{"compound": "BiSbGa2O6", "space_group": "Cm, #8", "method": "HSE06", "remark": "doubtful: the cell and its end members may not have kept one structure", "excess enthalpy over a mechanical mixture of Cm BiGaO3 and Cm SbGaO3 [meV per atom]": 6.124}